DFT results

crystal, space group, case, method, remark, result
reaction H2* + Br* → HBr* + H* on N-terminated ε-TaN(10-11), -, -, harmonic transition-state theory on RPBE//rev-vdW-DF2, "the barrier may be too low, as DFT didn't follow the whole path; a reactant or product has no intact minimum", log10 of the backward rate constant in site⁻¹ s⁻¹ at 300 °C and unit coverages 2.8
wurtzite AlN with Mg on 25% of the cation sites and Si on 25% of the cation sites, -, "stress-free, one quasi-random Al24Mg12Si12N48 cell", LDA, not checked against measurements, lattice parameter a 3.108 Å; cell parameter c 4.951 Å
D022-Ga3Ti, "I4/mmm, no. 139", "(110) top surface, current in that plane and perpendicular to [1-11], single crystal with fully diffuse surfaces", r²SCAN + a Boltzmann size-effect model, not checked against measurements; its bulk resistivity comes from a calculation that missed its lab check, square-wire resistivity at 295 K and 5 nm linewidth 37.1 μΩ·cm; square-wire resistivity at 295 K and 10 nm linewidth 24.3 μΩ·cm; square-wire resistivity at 295 K and 20 nm linewidth 17.8 μΩ·cm
the aqueous equilibrium [Ca(H2O)9]²⁺ ⇌ [Ca(OH)(H2O)6]⁺ + 2 H2O + H⁺, -, -, ωB97M-V/C-PCM//B3LYP-D4 with no outer waters and a literature proton hydration energy, the same calculation in ωB97M-V/SMD missed its lab check, acid ionization constant (pK_a) at 25 °C 11.0
(0001) face of beta-Si3N4 bearing 6.0 NH2 and 6.0 NH species per square nanometre, -, "surface N atom (bonded to H and Si, and to Si of the adsorbate; donating an H bond to N; 0.1 Å below the adsorbate-free surface's top heavy atom) beside the adsorbed product of the step N-H* + SiCl4 → N-SiCl3* + HCl, coverage 0.67 per nm²", r²SCAN on r²SCAN+rVV10 geometries, the product may have lower forms, "net Bader charge of the nitrogen atom in the ground state -2.06 e; N Bader charge (core-hole state, incl. hole charge) -1.61 e"
a-Al2O3 with an OH site density of 7.2 sites/nm², -, "reaction O-[C4H12NSi]* + HfCl4 → O-HfCl3* + [C4H12NSi]Cl at a full inhibitor layer of bis(dimethylamino)dimethylsilane (bound by SiMe2(NMe2)2 + H* → SiC4H12N* + C2H7N; 1.8 per nm²), 1.11 nm² cell", optB88-vdW//r²SCAN+rVV10, not checked against measurements; one patch of a glass that a learned potential made; the separated products may be too high; the slab has a lower form, reaction energy between isolated reactants and isolated products -0.32 eV
hydrogenated a-Si containing 10 atomic percent hydrogen (represented by H12Si108), -, "reaction Si-H + HF → Si-F + H2 of one molecule with one Si-H bond, at one 1.5 Å bond picked for a low product, with the attacked Si bonded to 1 H and 3 Si, and the leaving H to 1 Si", PBE0-D3(BJ) on r²SCAN+rVV10 geometries, a learned potential made the glass, "calculated band gap Eg at Γ of the pristine host (no molecule present) 2.33 eV; calculated cell bandgap at the Γ point with the molecule adjacent, prior to reaction 2.33 eV; calculated gamma-point energy gap of the simulation cell at the TS geometry 2.30 eV; calculated Γ-point electronic gap of the cell in the reaction's final state 2.35 eV"
abstraction SiH3N(CH3)2(g) + CH3(g) → SiH2N(CH3)2(g) + CH4(g), -, -, ωB97X-D3(BJ), -, length of the new carbon–hydrogen bond in the second reaction product 1.10 Å; Mayer bond order of the second product's new carbon–hydrogen bond 1.00; Hirshfeld charge of the carbon atom in the second product -0.17 e
"amorphous MoO3 surface bearing 4.1 OH groups per square nanometer, a model of the native oxide on Mo metal", -, "reaction [C4H9O3P]H* + MoO2Cl2 → [C4H9O3P]MoO2Cl* + HCl at a full inhibitor layer of butylphosphonic acid (bound by BuPO3H2 + OH* → PC4H10O3* + H2O; 3.4 per nm²), 1.46 nm² cell, gas at 10 Pa", transition-state theory on rev-vdW-DF2//r²SCAN+rVV10, "not checked against measurements; a chelated product may be lower; from a constrained structure, not a true saddle; one patch of a glass that a learned potential made; with estimated vibrations", "log10(net TOF / s⁻¹) at 250 °C, without competing reactions -1.1; log10(net TOF / s⁻¹) at 400 °C, without competing reactions -1.1; log10(net TOF / s⁻¹) at 550 °C, without competing reactions -1.1"
a 2-atom Cu cluster on bare RuO2(110), -, unreacted with the surface, PBEsol, the same calculation in r2SCAN+rVV10 missed its lab check; the slab's magnetism may be an artefact, energy of the heaped or upright form less the flat-lying form 2.12 eV
an isolated pair of neutral H and Ba atoms, -, "lowest electronic state found, head-on collision, by centre-of-mass energy", scalar-relativistic LDA, not checked against measurements, r_min at 1 eV 1.441 Å; r_min at 3 eV 1.319 Å; r_min at 10 eV 1.092 Å; r_min at 30 eV 0.844 Å; r_min at 100 eV 0.581 Å; r_min at 300 eV 0.3741 Å
SiO2 in the amorphous state, -, "one CO molecule, at one cell's bottleneck, in a ring of 8 Si and 8 O atoms, centred 2.08 Å from the nearest atom of the undisturbed glass, closest contact O to O 2.57 Å", rev-vdW-DF2 on r²SCAN+rVV10 geometries, not checked against measurements; a learned potential made the glass, "permeation barrier (highest point on the lowest-barrier path through the glass, relative to the free gas) 1.00 eV; ETS − E_min for diffusion (TS: highest point of the easiest path through the glass, min: lowest-energy site) 1.32 eV"
"(010)-oriented 180° domain boundary in polar orthorhombic Hf0.750Ti0.250O2, space group Pca2_1", -, "with the tetragonal pattern kept and the polar layers in register, one random arrangement of 216 sites", r²SCAN+rVV10, -, mean Hf bond length inside a domain 2.087 Å; mean Ti bond length inside a domain 1.988 Å; mean Hf bond length at the domain wall 2.125 Å; mean Ti bond length at the domain wall 2.009 Å
fourth transition state in the aqueous cleavage of the Si-N bond of Si(NH2)2(OH)-NHSiH3 (a cluster model of silicon nitride) by acid hydrolysis with H3O⁺, -, "3 further explicit waters, etchant at 1 mol/L, associative path; at this point: 2 H transfers", ωB97M-V/SMD//B3LYP-D4, -, Si(central)–N(leaving) Wiberg index 0.55; IAO partial charge of the central Si 1.75 e; net atomic charge of the leaving N from IAO population analysis -1.05 e
hydrogenated amorphous silicon nitride (SiN:H) with 20% H (modelled as Si44N62H26), -, "reaction Si-N + H2 → Si-H + H-N of one molecule with one Si-N bond, at the bond with the lowest transition state found", r²SCAN+rVV10, "barely checked against measurements; the glass is a bond-switching model; probably about 0.2 eV too low, to judge by coupled cluster on molecules; the attacked bond doesn't fully break", ΔE‡ relative to the molecule's lowest minimum beside the bond 1.17 eV
the gas-phase ion-pair formation e⁻ + AlH(OiPr) → AlH⁻ + OiPr⁺ (rearranged) + e⁻, -, -, r²SCAN-D4//ωB97X-D3(BJ), not checked against measurements, thermodynamic threshold energy at 0 K 8.90 eV
free pair of neutral phosphorus and chlorine atoms, -, "lowest electronic state found, relative to the separate atoms", scalar-relativistic CCSD(T), not checked against measurements, two-body interaction energy at 1 Å separation 73.07 eV; two-body interaction energy at 1.1 Å separation 45.96 eV; two-body interaction energy at 1.2 Å separation 27.60 eV; two-body interaction energy at 1.3 Å separation 15.61 eV; two-body interaction energy at 1.4 Å separation 7.962 eV; two-body interaction energy at 1.5 Å separation 3.162 eV
elementary step SiBr2N(CH3)2* + * → SiBrN(CH3)2* + Br* on C54-TiSi2(111) with Si termination, -, -, harmonic transition-state theory on RPBE//rev-vdW-DF2, -, log10 of the rate constant of the forward reaction in s⁻¹ at 200 °C 7.7; log10 of the rate constant of the forward reaction in s⁻¹ at 300 °C 8.6; log10 of the rate constant of the forward reaction in s⁻¹ at 400 °C 9.2; log10 of the backward rate constant in site⁻¹ s⁻¹ at 300 °C and unit coverages 8.8
Si4O5N2/Si(001) interface, -, N atom (bonded to 1 B at 1.53 Å and 2 Si at 1.70 to 1.72 Å; bonded to the added B; 2.1 Å into the amorphous Si4O5N2 from the interface) at a Si dangling bond (backed by two N and one O) with B in place of the Si (charge 0; 1.6 Å into the amorphous Si4O5N2 from the interface) in a stack, r²SCAN ΔSCF on HSE06 geometries, atoms' shifts narrowly missed their lab check; one small model of the interface, N 1s XPS peak shift toward higher binding energy from the average position inside the amorphous Si4O5N2 before the defect is introduced -0.17 eV
amorphous InGaZnO4 of low density (5.24 g/cm³), -, "O atom (of a hydroxyl; neighbours Zn at 2.05 Å (which has 4 O), In at 2.16 Å (5 O); H at 0.962 Å; 0.96 Å from the defect) at interstitial H (charge -1; as a hydroxyl; nearest metals Zn at 2.7 Å, In at 2.8 Å, Ga at 2.8 Å, In at 3.0 Å and Zn at 3.1 Å)", HSE06 ΔSCF on r²SCAN geometries, "a learned potential made the glass; metals trap two of the electrons, and in HSE06 such forms are almost never as stable as charge +1; includes a lasting rearrangement of the glass; without the cell's charged background, about 0.2 eV higher per unit of positive charge", oxygen 1s core-level binding energy minus its mean value in the film without defects 1.22 eV
the reaction RhCl(CO)2* → RhCl(CO)* + CO* on Rh(111) precovered with 23.8 B per nm², -, 1.01 nm² cell, r²SCAN+rVV10//rev-vdW-DF2, "the same calculation in rev-vdW-DF2 missed its lab check on clean surfaces' barriers; the surface itself rearranges; an adsorbed state may be short-lived; it may split as it lands; the layer has a lower arrangement that the search missed; the barrier may be too high, as the path starts above the reactants' lowest state; the layer rearranges into a lower form than its reference; the slab's lower magnetic state isn't used", reaction barrier measured from the adsorbed reactant 0.84 eV
tungsten disilicide, "I4/mmm, no. 139", "C11b structure, in shear on (001) along [110], other stresses relaxed", r2SCAN, -, strain along the plane normal under 21% shear 1.8 %; strain along the plane normal under 24.5% shear 2.7 %; strain along the plane normal under 28% shear 3.6 %; strain along the plane normal under 29.8% shear 4.0 %
a-TiO2 with an OH site density of 4.1 sites/nm², -, "reaction C4H12NOSi* + H* → C4H13NOSi at a full inhibitor layer of bis(dimethylamino)dimethylsilane (bound by SiMe2(NMe2)2 + H* → SiC4H12N* + C2H7N; 2.0 per nm²), 1.46 nm² cell", rev-vdW-DF2//r²SCAN+rVV10, r2SCAN+rVV10 missed its lab check on layers' densities and losses; a higher saddle may lie on the way; one patch of a glass that a learned potential made, reaction barrier 0.84 eV
CH substituting for N in freestanding monolayer h-BN, -, -, HSE06, -, preferred charge state when the Fermi level lies at the middle of the band gap 0.00 e; sole stable charge state 0.00 e